We ran DFT-r2SCAN on LuTiTaB6 (No. 183) (spin-restricted) and found that its formation enthalpy is -0.92 eV per atom.
We ran DFT-r2SCAN on RuOsTe4 (No. 10) and found that its formation enthalpy is -0.28 eV per atom.
When Pb2HgCrO6 (No. 2) (spin-restricted) is calculated with DFT-r2SCAN, the formation enthalpy is -1.43 eV per atom.
When Cu3N2I3 (No. 51) is calculated with DFT-r2SCAN, the formation enthalpy is -0.14 eV per atom.
When Lu2Zr4SnSb2 (No. 139) is calculated with DFT-r2SCAN, the formation enthalpy is -0.73 eV per atom.
We ran r2SCAN+rVV10 on Li4TiS4 (No. 121) and found that its formation enthalpy is -1.49 eV per atom.
We ran DFT-r2SCAN on CsVI3 (No. 194) and found that its formation enthalpy is -1.27 eV per atom.
We ran DFT-r2SCAN on BaLa2H6 (I4/mmm) and found that its formation enthalpy is -0.66 eV per atom.
We ran r2SCAN+rVV10 on Hf4TaNb3O18 (P1) (no spin) and found that its formation enthalpy is -3.39 eV per atom.
When PmAuSb (No. 194) is calculated with DFT-r2SCAN, the formation enthalpy is -1.05 eV per atom.
We ran rev-vdW-DF2 on Ti2SCl2 (No. 164) (spin-restricted) and found that its formation enthalpy is -1.57 eV per atom.
We ran DFT-PBE on Rb2LaIO6 (No. 225) and found that its formation enthalpy is -1.63 eV per atom.
We ran DFT-r2SCAN on Cs10Cu9Cl20 (No. 2) and found that its formation enthalpy is -1.48 eV per atom.
When Be5BCN3 (No. 187) is calculated with DFT-HSE06, the formation enthalpy is -0.88 eV per atom.
We ran DFT-r2SCAN on Pb3Zr2S3 (No. 187) (spin-restricted) and found that its formation enthalpy is -1.09 eV per atom.
We ran DFT-r2SCAN on SrSb (No. 59) and found that its formation enthalpy is -1.17 eV per atom.
We ran DFT-r2SCAN on LaRh2SnSi (No. 129) and found that its formation enthalpy is -0.97 eV per atom.
We ran DFT-PBE on Ta3Os (No. 225) (spin-restricted) and found that its formation enthalpy is -0.26 eV per atom.
When RbNaHfTe3 (C2/c) is calculated with r2SCAN+rVV10, the formation enthalpy is -1.09 eV per atom.
When Ba4Fe4O9 (No. 35) is calculated with r2SCAN+U, the formation enthalpy is -2.27 eV per atom.
We ran DFT-HSE06 on lanthanum zinc titanate (La2ZnTiO6) (No. 12) and found that its formation enthalpy is -3.10 eV per atom.
We ran r2SCAN+rVV10 on MgInAlTe4 (No. 82) and found that its formation enthalpy is -0.65 eV per atom.
We ran DFT-r2SCAN on MnThF8 (No. 38) and found that its formation enthalpy is -3.47 eV per atom.
We ran DFT-PBE on LaCr2B6 (No. 71) and found that its formation enthalpy is -0.53 eV per atom.
When Ru4OsIr3 (No. 65) is calculated with DFT-PBE, the formation enthalpy is 0.00 eV per atom.
When Sc3Fe4Ge4 (No. 71) is calculated with DFT-r2SCAN, the formation enthalpy is -0.49 eV per atom.
We ran DFT-r2SCAN on cobalt hydroxyphosphate (Co2(PO4)(OH)) (No. 9) and found that its formation enthalpy is -1.63 eV per atom.
When Li5Ge2 (No. 166) is calculated with DFT-PBE, the formation enthalpy is -0.36 eV per atom.
We ran DFT-PBEsol on CoTi4Te4 (No. 87) and found that its formation enthalpy is -0.66 eV per atom.
When MgV5O6 (R-3m) is calculated with r2SCAN+U, the formation enthalpy is -2.25 eV per atom.
When NaNdO2 (No. 141) is calculated with DFT-r2SCAN, the formation enthalpy is -2.89 eV per atom.
When lanthanum oxyiodide (LaOI) (No. 129) is calculated with r2SCAN+rVV10, the formation enthalpy is -3.10 eV per atom.